Simulation summary

When cubic HgF2 is calculated with DFT (PBEsol), the νH is 0.425, the speed of sound (longitudinal, polycrystalline) is 3.656 km s⁻¹, the polycrystalline transverse sound velocity is 1.320 km s⁻¹ and the ΘD (elastic) is 184.2 K.

We ran DFT (PBEsol) on Mg2Si (space group Fm-3m) (uniaxial strain ε = +3% along [001]) and found that its mass density is 1.977 g/cc, its mean nearest-neighbor separation is 2.756 Å, its minimum first-shell distance around Mg is 2.756 Å, its maximum first-shell bond length around magnesium is 2.756 Å and its mean transverse strain ε_trans is -0.474 %. Measurements on unstrained Mg2Si (antifluorite, Fm-3m) find a density of 1.99 g/cm³.